tantalum niobium carbide Ta$_2$Nb$_4$C$_3$ [C2/m, No. 12], C2/m ordering, 44% unlike pairs by MACE-MPA-0 (machine-learned potential) -> energy relative to the C2/m order with 50% unlike pairs -1.855 meV/atom